Calculated properties

Calculations on Sr2ZrNbO6 [Fm-3m] with vdW-DF (remark: doubtful: it includes the strain energy of another functional's geometry) yield a ΔHf of -3.28 eV atom⁻¹.

Calculations on the (010) surface of TiNbAl6 [C2/m] (9.6 Å film) with r2SCAN meta-GGA (remark: doubtful: it includes the strain energy of another functional's geometry) yield a surface energy of 2.07 J/m^2.

With PW91, we obtain for the (001) surface of MnWO4 [P2/c] (thickness t = 7.5 Å) an IP of 5.21 eV.

Calculations on a slab model of the (001) surface of RhCo (~8 Å thick ({10-11} of the parent hexagonal lattice), outermost Co replaced by Pt) with r2SCAN meta-GGA (remark: doubtful) yield a work function of 5.14 eV.

Calculations on InGa3AlAs5 [Imm2] with DFT (PBE) yield a lattice parameter a of 4.120 angstrom, a unit-cell edge length b of 4.123 angstrom and a unit-cell edge length c of 29.20 angstrom.

With r2SCAN meta-GGA, we obtain for neutral H at an interstitial site (H_i) in ordered Zn0.25Cd0.75Se [P-43m] (supercell size: 32 atoms) a maximum atomic displacement in the host lattice of 0.643 angstrom.

With vdW-DF-C09, we obtain for the (11-20) surface of CdSnP2 [R3m] (thickness t = 4.2 Å) an IP of 5.44 eV.

Calculations on In2O3 [P2_1/m] with r2SCAN meta-GGA yield a ΔHf of -1.75 eV atom⁻¹. Experiment gives In2O3 (Ia-3) a formation enthalpy of -931.6 kJ/mol (298 K).

With DFT-LDA, we obtain for a two-dimensional structure of Sc2Ge2Se5 [P-3m1] (thickness of 2 layers) an IP of 6.08 eV.

Calculations on a neutral Ga antisite on the Al site (Ga_Al) (site 2 of 2) in ordered Al0.8Ga0.2N [R-3m] (supercell size: 40 atoms) with HSE06 hybrid DFT yield a calculated maximum bandgap in the neighbourhood of the Fermi energy of 4.127 eV and a calculated energy gap between occupied and unoccupied states of 4.127 eV.

Calculations on LaNi4Ga [P-6m2] with DFT (PBE) yield a calculated electronic band gap of 0.00 eV.

With DFT (PBEsol), we obtain for a neutral Zr antisite on the Hf site (Zr_Hf) (site 2 of 2) in ordered Hf0.6Zr0.4N [Immm] (supercell size: 30 atoms) a mean outward displacement of first-shell atoms from the defect site of 0.037 angstrom and a maximum atomic displacement in the host lattice of 0.037 angstrom.